Simulation summary

With DFT (r2SCAN), we obtain for niobium dioxide (NbO<sub>2</sub>) in P2<sub>1</sub>/c a square root of the a-axis mean-square displacement of Nb at 298 K of 0.056 angstrom, a u<sub>rms</sub>(Nb) along b at 298 K of 0.057 angstrom, an rms displacement of Nb along c at 298 K of 0.058 angstrom, a square root of the a-axis mean-square displacement of O at 298 K of 0.078 angstrom, a u<sub>rms</sub>(O) along b at 298 K of 0.080 angstrom and an rms displacement of O along c at 298 K of 0.079 angstrom.

With r2SCAN+rVV10, we obtain for Rb1 Sb2 in C2/m a square root of the a-axis mean-square displacement of Rb at 298 K of 0.161 angstrom, a u<sub>rms</sub>(Rb) along b at 298 K of 0.178 angstrom, an rms displacement of Rb along c at 298 K of 0.202 angstrom, a square root of the a-axis mean-square displacement of Sb at 298 K of 0.159 angstrom, a u<sub>rms</sub>(Sb) along b at 298 K of 0.142 angstrom and an rms displacement of Sb along c at 298 K of 0.154 angstrom.